DFT results

According to r2SCAN, the 197Au nuclear gamma resonance (NGR) spectrum of AuCuLaSi₂ [I4̄m2] has a nuclear quadrupole splitting of Au of -1.23 mm/s, a main component Vzz of the EFG tensor at Au of -11.6 ×10²¹ V/m² and a η of the EFG at Au of 0.00. According to r²SCAN+rVV10 with HSE06 band edges, a rhombohedral NaInSe₂(011̄2)/rhombohedral Sb₂TeSe₂(0001) junction (remark: this method missed its lab check) has a conduction-band edge of NaInSe₂ above that of Sb₂TeSe₂ of 0.20 eV. According to r2SCAN, chalcopyrite BeGeP₂ has a Froehlich coupling parameter of the electron polaron of 0.127, a binding energy of the electron polaron of 6.2 meV and an effective mass of the electron polaron of 0.43 m₀. According to r²SCAN+rVV10, BaAu2GeS4 [I222] has a one-dimensional r.m.s. amplitude of vibration of barium atoms at 298 K of 0.145 Å, a one-dimensional r.m.s. amplitude of vibration of gold atoms at 298 K of 0.135 Å, a one-dimensional r.m.s. amplitude of vibration of germanium atoms at 298 K of 0.115 Å and a one-dimensional r.m.s. amplitude of vibration of sulfur atoms at 298 K of 0.131 Å. At the r2SCAN level, Ag₂Ba₂Mg₃ [C2/m] shows a main component Vzz of the EFG tensor at Ba of -7.17 ×10²¹ V/m², a η of the EFG at Ba of 0.94, an unsigned quadrupole coupling constant (QCC) of Ba of 40.9 MHz, a highest NQR transition frequency for Ba of 23.2 MHz, a main component Vzz of the EFG tensor at Ag of 9.19 ×10²¹ V/m² and a η of the EFG at Ag of 0.40. At the r²SCAN+rVV10 level, Ag₂CdSe₃SiTe [Cm] shows a one-dimensional r.m.s. amplitude of vibration of silver atoms at 298 K of 0.229 Å, a one-dimensional r.m.s. amplitude of vibration of cadmium atoms at 298 K of 0.167 Å, a one-dimensional r.m.s. amplitude of vibration of silicon atoms at 298 K of 0.114 Å, a one-dimensional r.m.s. amplitude of vibration of tellurium atoms at 298 K of 0.163 Å and a one-dimensional r.m.s. amplitude of vibration of selenium atoms at 298 K of 0.149 Å. At the DD-RSH-CAM level, a Si dopant on an Al site in AlCdSbTe [R3m] shows a (−1/0) charge transition level below the CBM of 0.25 eV. At the r²SCAN with HSE06 band edges level, a W dopant on a Ta site in M-type HoO₄Ta (at the chemical potential limit most favorable to the defect) (remark: further charges may be stable) shows an E_form (EF at midgap) of -0.68 eV. At the HSE06 level, Cu at an interstitial site in amorphous Al₃NO₃ (site average) (remark: this method missed its lab check in oxides; a learned potential made the glass; often inside a band) shows a vertical defect level above Ev, charge state +1 to +2 of -0.43 eV and a vertical charge transition level below the CBM, charge +1 to +2 of 5.13 eV. According to HSE06 with spin–orbit coupling, n-type conduction in half-Heusler BiRhTi has a S at carrier concentration 1e+18 cm⁻³ and T = 900 K of -492 μV/K, a S at carrier concentration 1e+19 cm⁻³ and T = 900 K of -642 μV/K, a S at carrier concentration 1e+20 cm⁻³ and T = 900 K of -450 μV/K and a S at carrier concentration 1e+21 cm⁻³ and T = 900 K of -255 μV/K. According to HSE06, Ce₃MgRb₃S₈ [R3̄m] has a maximum absolute site-projected moment within Ce spheres of 0.99 Bohr magnetons. At the r2SCAN level, B₂CuIr₅Mg₂ [P4/mbm] shows a lowest bare plasma energy over all polarisations of 2.86 eV and a first (lowest) plasmon energy of 17.77 eV. According to r²SCAN+rVV10 and r²SCAN, AgBaLaTe₃ [Cmcm] has an effective mass of the hole polaron of 0.66 m₀. At the r2SCAN level, Au₃Cs₂O₂Rb₅ [I4/mmm] shows a main component Vzz of the EFG tensor at O of -0.022 ×10²¹ V/m². According to HSE06, BiF₆LiRb [P3̄1c] has a calculated band gap of 1.47 eV. At the HSE06 with spin–orbit coupling level, ZnInON [Pmc21] shows a Seebeck coefficient S (undoped, DOS scattering, 600 K) of -872 μV/K and a Seebeck coefficient S (undoped, DOS scattering, 900 K) of -563 μV/K. According to r²SCAN+rVV10, cubic Lu₂Sn₂O₇(110) on top of cubic Cu₃VS₄(110) has a W_sep of 0.64 J m⁻² and an interface dipole Δ of -2.62 eV. According to r²SCAN with HSE06 band edges, a Nb dopant on a Ti site in O₆Se₂Ti [P2₁/c] (remark: further charges may be stable) has a (0/+1) charge transition level above the VBM of 3.48 eV and a (0/+1) charge transition level below the CBM of 0.54 eV. At the r²SCAN shifted to the HSE06 gap level, NaS3 [P21/c] shows an absorption coefficient at 589 nm from direct transitions of 24 per μm. At the r²SCAN with spin–orbit coupling level, TiTaFe4 [P-3m1] shows a Ta orbital moment for magnetization along the c axis of 0.026 Bohr magnetons and a Ta orbital magnetic moment (spin quantization axis along a) of 0.020 Bohr magnetons. According to r2SCAN, Co₇FeIr₂ [P1̄] has a main component Vzz of the EFG tensor at Ir of -1.40 ×10²¹ V/m², a η of the EFG at Ir of 0.79, an unsigned quadrupole coupling constant (QCC) of Ir of 27.5 MHz and a highest NQR transition frequency for Ir of 15.1 MHz. According to r2SCAN, AuPt₂Zn [P4/mmm] has a main component Vzz of the EFG tensor at Pt of 7.02 ×10²¹ V/m², a η of the EFG at Pt of 0.00, a main component Vzz of the EFG tensor at Au of -2.54 ×10²¹ V/m², a η of the EFG at Au of 0.00, an unsigned quadrupole coupling constant (QCC) of Au of 33.6 MHz and a highest NQR transition frequency for Au of 16.8 MHz. At the r2SCAN level, HfAuGe2 [P4/nmm] shows a main component Vzz of the EFG tensor at Hf of -0.20 ×10²¹ V/m², an unsigned quadrupole coupling constant (QCC) of Hf of 16.6 MHz, a highest NQR transition frequency for Hf of 3.56 MHz, a main component Vzz of the EFG tensor at Au of 6.99 ×10²¹ V/m² and a η of the EFG at Au of 0.00. At the r²SCAN+rVV10 with HSE06 band edges level, interstitial Bi in BiSb₃Te₆ [R3̄m] (at the chemical potential limit most favorable to the defect) (remark: further charges may be stable) shows a ΔEf(q = +1) with the Fermi energy at the VBM of 2.20 eV. At the r2SCAN level, Ba3NiRu2O9 [P-3m1] shows an AFM ordering temperature (TN) of 265 K, a Weiss constant θ of -117 K, a bandwidth of the spin-wave dispersion of 159 meV and a maximum spin-wave velocity of 16 km/s. According to r²SCAN with spin–orbit coupling, Au₄CrZn₃ [R3̄m] has an orbital contribution to the Cr magnetic moment with spins oriented along [0.50 1 −0.09] of -0.038 Bohr magnetons and an orbital contribution to the Cr magnetic moment with spins oriented along [0.50 1 0.33] of -0.037 Bohr magnetons. According to r²SCAN with spin–orbit coupling, CFeLa₂ [Immm] has an orbital contribution to the Fe magnetic moment with spins oriented along [−0.86 0 1] of 0.031 Bohr magnetons. At the r2SCAN level, SrCa3 [C2/m] shows an electronic density of states at the Fermi level N(EF) of 0.42 per eV per atom. At the r2SCAN level, Zr2PtGa2 [P4/mbm] shows a main component Vzz of the EFG tensor at Pt of -7.46 ×10²¹ V/m² and a η of the EFG at Pt of 0.00. According to r²SCAN with spin–orbit coupling, MnMoP [P6̄2m] has a Mn orbital moment for magnetization along the c axis of 0.040 Bohr magnetons and a Mn orbital magnetic moment (spin quantization axis along [120]) of 0.035 Bohr magnetons. At the r2SCAN level, In₅PtY [P4/mmm] shows a main component Vzz of the EFG tensor at Pt of 2.44 ×10²¹ V/m² and a η of the EFG at Pt of 0.00. At the r²SCAN with HSE06 band edges level, a Cl dopant on an O site in triclinic O₃W [P1̄] (2i, frac. coords. 0.22 0.03 1.01, growth conditions minimizing the defect's E_form) (remark: further charges may be stable) shows an E_form (EF at midgap) of -0.31 eV.